Calculated properties

[r2SCAN] spinel Ni₂CoO₄ (Fd3̄m, cubic): cell volume per atom = 9.6 A^3/atom
[r2SCAN] PdZn₂ (P6₂22, hexagonal): formation enthalpy = -0.42 eV per atom
[r2SCAN] Mn₂Ir₄AlSb (P4/mmm, tetragonal): formation enthalpy = -0.47 eV per atom
[PET-OMATPES, in a cluster expansion on structures that the potential relaxed and DFT didn't] LiLa₂FeO₆ (R3̄, rhombohedral), pair: Fe Li: proportion of antisites at 1000 K predicted by a cluster expansion of machine learning interatomic potential energies = 0.0 %, ordering energy from an MLIP-based cluster expansion = 104 meV atom⁻¹